Q: What does r2SCAN+rVV10 give for the etch step (*Ge)2SiCl2 + Cl2(g) → (*Ge)SiCl3 + *GeCl (Cl2 breaking the Si-Ge back bond; once the site has reacted with 1 Cl2; Ge in place of three of the site's Si neighbours) on Si(100)-(2×1) slab fully Cl-capped at the dimers, one Cl per dimer atom (simulation cell with a 1.18 nm² cross-section parallel to the surface) (remark: includes the strain of a crowded layer)?
A: The Si-Cl separation at the saddle point (bond formed in the reaction) is 4.49 Å, the Ge-Cl separation at the saddle point (bond formed in the reaction) is 3.05 Å, the Cl-Cl interatomic distance at the saddle point, a bond the reaction breaks is 2.05 Å, the r(Si-Ge) at the TS, bond broken is 2.59 Å and the lower bound on the magnitude of the transition-state imaginary frequency is 58 cm-1.

Task: estimate the DFT-r2SCAN result for polar orthorhombic (Pca21) HfO2 with Ba on 3.12% of the cation sites and compensating vacancies on 1.56% of the O sites ((001) film at -3% biaxial strain, one quasi-random Hf31BaO63 cell, single domain, axis 1 the long one and 3 along the polarization as counted from fluorite) (remark: not checked against measurements).
Answer: elastic constant C$_{44}$ 100 GPa, elastic constant C$_{55}$ 103 GPa and elastic constant C$_{66}$ 148 GPa